{"compound": "Ru atom dissolved interstitially in amorphous SrTiO3", "system": "net charge +1, Fermi energy at midgap, cell average over ground-state sites", "method": "HSE06 on r2SCAN geometries", "remark": "not checked against measurements; a learned potential made the glass", "formation energy with μ_Ru set to the energy of an isolated Ru atom [eV]": -3.77}